Calculated properties

Calculations on O-site F complexed with Hf-site Sr in HfZrO4 (Pc) (polar orthorhombic phase, Hf and Zr in alternate (001) planes, charge 0, spin 1/2, on the O site with 2 Hf and 1 Zr at a mean 2.11 Å, about C1 symmetry, nucleus: Zr with 7 O at 2.06 to 2.21 Å, 3.18 Å from the atom with the most spin) with PBEsol on HSE06 geometries (remark: this charge is never the stable one; the defect's images may have set the spin's place) yield an e²qQ/h (⁹¹Zr) of 18.9 MHz and a ∫(ρ↑ − ρ↓) dV over the atom's Voronoi cell of -0.005 electrons.
Calculations on Cl on O's site next to Y on Zr's site in monoclinic ZrO2 (P21/c) (charge +1, spin 1/2, on the O site with 3 Zr at a mean 2.09 Å, about C1 symmetry, nucleus: Zr with 7 O at 2.04 to 2.28 Å, 2.21 Å from the atom with the most spin) with DD-PBE0 on HSE06 geometries (remark: this charge is never the stable one) yield an e²qQ/h (⁹¹Zr) of 22.4 MHz and a ∫(ρ↑ − ρ↓) dV over the atom's Voronoi cell of -0.012 electrons.